DFT results

Within r2SCAN, fcc Ir Σ7 (321)[-111] symmetrical tilt boundary containing Cl (Ir substitutional site, 0.5 Å off the boundary plane, 1 solute/0.83 nm²) (remark: this method missed its lab check) is found to have a solute binding energy relative to a substitutional site in bulk Ir, negative if bound of -1.45 eV.